Calculated properties

According to HSE06 ΔSCF on r2SCAN+rVV10 geometries, an N atom (in C2H8NSi; bonded to 2 C and Si; accepting an H bond from O) of the adsorbed product of the step O-SiH(NMe2)2* → O-SiH2(NMe2)* + MeN=CH2 (earlier: SiH(NMe2)3 binds at O-H and loses NMe2 as HNMe2) on amorphous SiO$_{2}$ surface with OH at an areal density of 4.1 nm⁻² (surface coverage 0.69 nm⁻²) (remark: its lab check passed, but had no case like this; one small patch, and a learned potential made the glass; the surface is metastable, as it has a lower form; the product may have lower forms) has a N 1s BE (vs. E$_{vac}$ of the adsorbate-free surface, one-point calibration to experiment) of 404.86 eV. According to r2SCAN meta-GGA, an In atom (bonded to 4 O and 1 H; to 5 O without the defect; 2.19 Å from the defect) at an O vacancy holding two H (charge 0; as two H on metals; the missing O was bonded to 1 In, 1 Ga and 1 Zn; nearest metals Ga at 1.8 Å, Zn at 2.2 Å, In at 2.3 Å, Zn at 2.8 Å and Ga at 3.6 Å) in amorphous-phase InGaZnO$_{4}$ (remark: not checked against measurements; a learned potential made the glass; includes a lasting rearrangement of the glass; with the core hole its sign may differ) has an initial-state In 1s binding energy relative to the average for indium in the defect-free film of 0.86 eV and an initial-state In 1s core-level shift (CLS) from the same atom's binding energy in the pristine structure of 0.48 eV. According to rev-vdW-DF2, the NiSi(111) slab with one Pd atom substituted at the Ni site 1.7 Å below its Ni/Si-terminated surface (axes chosen so that b < a < c) (remark: this method missed its lab check on pure metals) has an E$_{sub}$ (Pd from Pd(s), Ni to FM Ni(s)) of 0.14 eV and an E$_{segr}$ from a like site at 4.0 Å depth to this site (negative if exothermic) of -0.08 eV. According to r2SCAN meta-GGA, an added hydrogen atom in amorphous Ti$_{37}$Al$_{27}$C$_{36}$ (average over simulation cells, lowest-energy site half occupied, in equilibrium with H$_{2}$ treated as an ideal gas) (remark: not checked against measurements; a learned potential made the glass) has a log10 gas pressure (bar, 25 °C) of -8.9, a log10 gas pressure (bar, 100 °C) of -5.7 and a log10 gas pressure (bar, 400 °C) of -0.1. According to r2SCAN-D4//ωB97X-D3(BJ), the gas-phase dissociative electron attachment e⁻ + Bi(SiH3)2 → Bi(SiH3)⁻ + SiH3 (remark: not checked against measurements) has a thermodynamic energy threshold E$_{thr}$ at 0 K of 0.30 eV. According to r2SCAN on HSE06 geometries, the vacancy–hydrogen complex (v$_\text{Si}$–H$_\text{i}$) in 3C-SiC (3C polytype, charge 0, spin 3/2, about C3v symmetry, nucleus: C with 4 Si at 1.88 to 1.89 Å, 2.91 Å from the atom with the most spin, mean of 6 alike) (remark: a state with opposed spins is lower; not HSE06's ground state; in a test radical the isotropic part was over 25% off the all-electron value) has a ¹³C isotropic hyperfine parameter a$_{iso}$ of 6.90 MHz and a ¹³C anisotropic hyperfine parameter b (A∥ = a + 2b) of 1.67 MHz. At the r2SCAN+rVV10 level, w-ZnO with 4.17% Se on the anion sublattice (no applied stress or strain, modeled with a Zn$_{48}$O$_{46}$Se$_{2}$ cell) (remark: the same calculation in HSE06 missed its lab check) shows a calculated E$_{g}$ (counting any defect levels) of 1.13 eV. According to DLPNO-CCSD(T)/CBS//B3LYP-D4 plus ωB97M-V/SMD solvation, Si–C bond cleavage in the SiC or SiCO cluster model Si(OH)F$_{2}$-CH$_{2}$SiH$_{3}$ by HF$_{2}$⁻ in aqueous solution (associative pathway, 3 additional explicit waters, etchant concentration 1 mol/L) (remark: this method missed its lab check) has a ΔG of the reactant complex vs. separated reactants (25 °C) of 18.8 kJ/mol, a Gibbs energy of the first transition state relative to the separated reactants (Si-F forms and Si-O forms, 25 °C) of 90.2 kJ/mol, a G(first intermediate, adduct) − G(separated reactants) at 25 °C of 47.1 kJ/mol, a Gibbs free energy of TS2 (Si–O bond cleavage with H transfer) relative to the separated reactants at 25 °C of 87.7 kJ/mol, a relative free energy at 25 °C of the adduct formed as the second intermediate, with the sum of the isolated reactants set to zero of 23.6 kJ/mol and a ΔG(TS3, Si–F formation) vs. separated reactants at 25 °C of 64.3 kJ/mol. At the HSE06 hybrid DFT level, the cobalt interstitial (Co$_\text{i}$) in MgO (remark: a lower state may be missing; this method missed its lab check) shows a highest stable charge state of 3 e. According to transition-state theory on r2SCAN+rVV10 (no better than guessing on published processes), the initial uptake of tricarbonyl(trimethylenemethane)ruthenium after the inhibitor acetylacetone (enol) (100 Pa; a full layer wherever it stays) on bare Ru(0001) surface versus a methylated amorphous SiO$_{2}$ surface used to model SiOCH, with 2.8 Si-CH$_{3}$ and 1.4 OH per nm² (precursor pressure of 10 Pa) (remark: this method missed its lab check on sticking probabilities; first steps on ideal surfaces, not a film's selectivity; one patch of a glass that a learned potential made; the slab may have a lower form; this approach missed its lab check on selectivity; uptake on Ru(0001) is rough; uptake on SiOCH may be too low) has a log10(R_Ru(0001)/R_SiOCH) for uptake at 150 °C of 3.0. According to rev-vdW-DF2, IrF$_{4}$ adsorbed on Si-terminated IrSi(011) (axes b < a < c) (remark: some starts fell apart, so it may be short-lived) has a shortest adsorbate-surface Ir-Ir bond length of 2.62 Å, a smallest bond length between Ir of the adsorbate and Si of the surface of 2.98 Å, a smallest bond length between F of the adsorbate and Si of the surface of 1.71 Å and a maximum Ir-F bond length within the adsorbate of 2.18 Å. According to ωB97M(2)//PBE0-D3(BJ), the gas-phase reaction Co(iPr-amd)2 → Co(iPr-amd)(CH3) + CH3CH(CH3)NCNCH(CH3)CH3 (iPr-amd: N,N'-diisopropylacetamidinate) (remark: the same calculation in ωB97M-V missed its lab check on main-group barriers; the saddle lies below the separated products; a bond opens before this saddle, over an unknown barrier) has a ΔH‡ at 298 K for one step of 234.7 kJ/mol. At the rev-vdW-DF2 level, RuH(PF$_{3}$)$_{3}$ adsorbate on Ru/Si-terminated RuSi(110) in the CsCl structure (remark: this method missed its lab check) shows a reaction energy to form it from solid ruthenium and gaseous HF, PH$_{3}$ and H$_{2}$ of -7.85 eV. At the r2SCAN-D4//ωB97X-D3(BJ) level, dissociative electron attachment to gas-phase SbFCl yielding Cl⁻ and SbF (remark: not checked against measurements) shows a thermodynamic energy threshold E$_{thr}$ at 0 K of -0.18 eV. According to transition-state theory on rev-vdW-DF2//r2SCAN+rVV10, the reaction MoOF4 → MoOF3* + F* at a full inhibitor layer of bis(dimethylamino)dimethylsilane (bound by SiMe2(NMe2)2 → SiC6H17N2* + ½ H2; 2.0 per nm²), less one molecule per cell, on bare Mo(110) slab (1.54 nm² supercell, gas pressure 10 Pa) (remark: not checked against measurements; with estimated vibrations) has an Arrhenius activation energy referenced to the adsorbed state at 400 °C of 0.13 eV, a log10[k(400 °C)/s⁻¹] for the adsorbed precursor state reacting of 12.3, a log10 of the backward rate constant (s⁻¹) at 400 °C of 10.3 and a log₁₀ of the forward reaction rate per surface site (s⁻¹) at 400 °C, back reaction ignored of 4.2. At the r2SCAN molecular dynamics level, the recoil ejection of O from the surface of initially bare W(110), then modified (added O: 1.2 per nm²) (kick along the outward normal to the O atom, which has 3 O-W bonds to the surface and is outermost, 0.85 nm² cell at 0 K, one trajectory after a recoil of 7.635 eV) shows a peak magnitude of the restoring force acting on the O recoil of 5.33 eV/Å, an oxygen height increase Δh at peak force of 0.89 Å, an emission angle with respect to the normal at the moment the oxygen escapes the surface of 1 °, a parallel kinetic energy E$_{∥}$ of O on clearing the surface of 0.00 eV, a total kinetic energy of the slab atoms at the moment the O comes clear of 0.13 eV and a largest slab-atom displacement at the moment the ejected O comes clear of 0.11 Å. At the B2GP-PLYP-D3(BJ)//ωB97X-D3(BJ) level, the gas-phase ion-pair formation e⁻ + CoCl(tmeda) → Co(tmeda)⁺ + Cl⁻ + e⁻ (tmeda: tetramethylethylenediamine) (remark: not checked against measurements) shows a thermodynamic energy threshold E$_{thr}$ at 0 K of 5.92 eV. According to LDA on PBEsol geometries, carbon atoms randomly occupying nitrogen lattice sites in HfN (Fm-3m, cubic) (c = 12.0/100 per lattice site, or 24% relative to N sites only) has a density of states at the Fermi level of 0.27 states/(eV atom). At the HISS level, an interstitial H2 molecule in amorphous Ga-Zn oxide (Ga:Zn = 2:1) (mean over sites beside voids) (remark: a learned potential made the glass; not checked against measurements) shows a lowest single-hop migration barrier of H$_{2}$ in charge state 0 of 0.78 eV and a lowest single-step barrier for H$_{2}$ → M–H + OH (q = 0) of 0.94 eV. According to r2SCAN-D4//ωB97X-D3(BJ), the gas-phase dissociative electron attachment e⁻ + Hhfac → hfac + H⁻ (parent molecule: hexafluoroacetylacetone (enol), hfac: the neutral radical of the hexafluoroacetylacetonato ligand) (remark: not checked against measurements) has a thermodynamic energy threshold E$_{thr}$ at 0 K of 3.43 eV. At the RPBE//rev-vdW-DF2 level, the reaction RuH2(PF3)* → RuH(PF3)* + H* on Ru(0001) (remark: the barrier may be too low, as DFT didn't follow the whole path) shows an E$_{a}$ from the adsorbed reactant of 0.06 eV. At the HSE06 on r2SCAN geometries level, an In atom (bonded to 6 O; 3.25 Å from the defect) at interstitial H (charge +1; as a hydroxyl; nearest metals Zn at 2.4 Å, Zn at 2.5 Å, Zn at 2.5 Å, Zn at 2.5 Å and In at 2.6 Å) in amorphous In-Zn oxide (In:Zn = 1:3) (remark: such values missed their lab check, which had only other elements; a learned potential made the glass) shows an indium-115 quadrupolar coupling C_Q of -252 MHz. According to HSE06 hybrid DFT, Zr-doped wurtzite AlN with Zr on 12.5% of cation sites and charge-compensating vacancies on 4.17% of cation sites (0 GPa, Al$_{40}$Zr$_{6}$N$_{48}$ quasirandom supercell, single configuration) has a static k value perpendicular to the c-axis at fixed strain of 8.78 and a static k value along c at fixed strain of 13.16. At the HSE06 (partly with r2SCAN force constants) + T-matrix and Boltzmann transport level, the nitrogen interstitial (N$_\text{i}$) in cubic BAs (charge -1, defect conc. 1E20 cm-3, w/o free-carrier scattering) (remark: the same calculation in r2SCAN missed its lab check on dopants that give free carriers; from a small supercell, whose images affect the defect strongly; rough, as an atom is too loosely held to be harmonic; rough, as it relaxed to another structure than r2SCAN's; that move may be an artifact of one k-point; rough, as its distortion may be an artifact of one k-point) shows a mean inverse phonon lifetime at 1.5 THz from defect-induced force-constant changes alone of 0.087 ns⁻¹, a mean inverse phonon lifetime at 2 THz from defect-induced force-constant changes alone of 0.34 ns⁻¹, a mean inverse phonon lifetime at 3 THz from defect-induced force-constant changes alone of 8.5 ns⁻¹, a mean inverse phonon lifetime at 4 THz from defect-induced force-constant changes alone of 50 ns⁻¹, a mean inverse phonon lifetime at 6 THz from defect-induced force-constant changes alone of 43 ns⁻¹ and a mean inverse phonon lifetime at 8 THz from defect-induced force-constant changes alone of 29 ns⁻¹.